Calculated properties

## InGaZnO4 in a low-density amorphous state at 5.24 g/cm³, O atom (neighbours Zn at 1.92 Å (which has 4 O), Zn at 2.01 Å (3 O), In at 2.07 Å (5 O), In at 2.42 Å (5 O)), pristine structure from quench run 1
DFT-r2SCAN results
remark: not checked against measurements; a learned potential made the glass
initial-state O 1s binding-energy shift (relative to its element's mean in the defect-free film): -0.32 eV